crystal & space group & theory & result & measured \\
\hline
alpha-aluminum(III) oxide & R3̄c & r2SCAN & a-axis lattice constant 4.755 Å; unit-cell edge length c 12.987 Å & a = 4.758, c = 12.991 Å (α) \\
tetragonal URu₂Si₂ & I4/mmm & SCAN & ΔE_f -0.71 eV per atom & - \\